Computed values

Ta3Ni in P4/mmm, tetragonal; GGA-PBEsol; lowest optical phonon at the zone centre (negative if imaginary): 104.4 cm⁻¹
PtIn2 in Fm-3m, -2.4% biaxial strain in the (111) plane; GGA-PBEsol; lowest optical phonon at the zone centre (negative if imaginary): 136.8 cm⁻¹